Simulation summary

At the DFT-LDA level, As2BrCClSr2 (No. 8) shows a computed energy gap of 1.29 eV.